Compound, Space group, Method, Result
GeTe2, I-42d, r2SCAN+rVV10, formation energy 0.0 eV per atom
tetragonal Pt5ZnAs, P4/mmm, r²SCAN, net magnetic moment 0.0 μB per atom